{"compound": "Co3Pd5Ni2", "space_group": "P3m1", "system": "uniaxial strain ∥ [11-20]: +3%", "method": "DFT (PBE)", "unit-cell parameter a [Å]": 2.681, "lattice constant c [Å]": 21.21, "D_calc [g/cm³]": 10.18, "⟨d_NN⟩ [Å]": 2.550, "shortest Pd–X distance (X in the first shell) [Å]": 2.597, "longest Pd–neighbour distance in the first coordination sphere [Å]": 2.863}
{"compound": "Sn2GePb", "space_group": "P3m1", "method": "DFT (PBEsol)", "unit-cell parameter a [Å]": 4.495, "lattice constant c [Å]": 7.502, "D_calc [g/cm³]": 6.543, "⟨d_NN⟩ [Å]": 2.749, "shortest Pb–X distance (X in the first shell) [Å]": 2.729, "longest Pb–neighbour distance in the first coordination sphere [Å]": 2.834}
{"compound": "Sc2Fe3NiSi4", "space_group": "Pma2", "method": "DFT (PBE)", "unit-cell parameter a [Å]": 5.013, "unit-cell parameter b [Å]": 7.038, "lattice constant c [Å]": 7.452}
{"compound": "WRuO4", "space_group": "Cmmm", "method": "DFT (PBE)", "unit-cell parameter a [Å]": 6.812, "unit-cell parameter b [Å]": 6.905, "lattice constant c [Å]": 2.834, "D_calc [g/cm³]": 8.692, "⟨d_NN⟩ [Å]": 1.977}
{"compound": "Ta2V2Rh3Pd9", "space_group": "P-6m2", "method": "DFT (PBE)", "unit-cell parameter a [Å]": 5.537, "lattice constant c [Å]": 9.031}
{"compound": "Li4Ag2ZnGe", "space_group": "R3m", "system": "-0.75% uniaxial strain along [0001]", "method": "DFT (PBEsol)", "unit-cell parameter a [Å]": 4.380, "lattice constant c [Å]": 21.25, "D_calc [g/cm³]": 5.382, "⟨d_NN⟩ [Å]": 2.627, "shortest Ge–X distance (X in the first shell) [Å]": 2.636, "longest Ge–neighbour distance in the first coordination sphere [Å]": 2.678}
{"compound": "NaAgAs", "space_group": "P6_3/mmc", "method": "r2SCAN meta-GGA", "unit-cell parameter a [Å]": 4.637, "lattice constant c [Å]": 6.251, "D_calc [g/cm³]": 5.871, "⟨d_NN⟩ [Å]": 2.818}
{"compound": "Al3BN4", "space_group": "P-43m", "method": "DFT (PBE)", "unit-cell parameter a [Å]": 4.218, "D_calc [g/cm³]": 3.269, "⟨d_NN⟩ [Å]": 1.746}